Computed values

spinel FeV₂O₄
functional: r2SCAN+D3
remark: D3 may have made this false
isotropic shear modulus: 66.4 GPa
isotropic Young's modulus: 180 GPa
isotropic Poisson's ratio: 0.357
elastic constant C11: 292 GPa
elastic constant C12: 170 GPa
elastic constant C13: 170 GPa